First-principles data

Compound & System & Functional & Remark & Base-10 logarithm of the forward reaction rate constant in s⁻¹ at 200 °C & Base-10 logarithm of the forward reaction rate constant in s⁻¹ at 300 °C & Base-10 logarithm of the forward reaction rate constant in s⁻¹ at 400 °C & log10 of the reverse reaction rate per site in s⁻¹ at unit coverages and 300 °C & log10 of the reactive sticking coefficient at 300 °C \\
\hline
reaction cyclo[C(CH$_2$CH$_3$)(SiI$_3$)CHCHCHCH]* → cyclo[C(CH$_2$CH$_3$)(SiI$_2$)CHCHCHCH]* + I* on Ni/Si-terminated NiSi(010) (axes b < a < c) & - & harmonic transition-state theory on r2SCAN+rVV10//rev-vdW-DF2 & the same calculation in rev-vdW-DF2 missed its lab check on barriers; the surface itself rearranges; further bonds break past the saddle & 5.9 & 7.3 & 8.3 & -12.2 & 0.0 \\
ligand dissociation step AlH$_2$(acac)(ad) → AlH$_2$(ad) + acac(ad) on the Al/Ru-terminated (110) face of RuAl & acac: acetylacetonate & harmonic transition-state theory on r2SCAN+rVV10//rev-vdW-DF2 & the same calculation in rev-vdW-DF2 missed its lab check on barriers; only an estimate, as no saddle converged; the slab's lower magnetic state isn't used & -16.5 & -11.8 & -8.5 & -0.6 & 0.0 \\